Simulation summary

At the HSE level, Ga on In's site next to Ga on In's site in bixbyite In2O3 (Ia-3) (charge +1, spin 1/2, on the In site with 6 O at a mean 2.18 Å and the In site with 6 O at a mean 2.19 Å, about C1 symmetry, nucleus: In with 6 O at 2.09 to 2.32 Å, 4.85 Å from the atom with the most spin) (remark: the isotropic part lacks core polarization) shows a smallest-magnitude principal value of the ¹¹⁵In hyperfine tensor of -25.6 MHz, an A(¹¹⁵In) principal value (second largest in magnitude) of -29.0 MHz and a ¹¹⁵In HFC tensor principal value of greatest magnitude of -29.5 MHz.

At the HSE level, the In<sub>Si</sub>–Ni<sub>i</sub> complex in diamond cubic Si (Fd-3m, no. 227) (charge 0, spin 1/2, about Cs symmetry, nucleus: In with 4 Si at 2.48 to 2.68 Å and 1 Ni at 2.53 Å, part of the defect, 2.53 Å from the atom with the most spin) (remark: the isotropic part lacks core polarization) shows a smallest-magnitude principal value of the ¹¹⁵In hyperfine tensor of -59.4 MHz, an A(¹¹⁵In) principal value (second largest in magnitude) of -68.7 MHz and a ¹¹⁵In HFC tensor principal value of greatest magnitude of 115 MHz.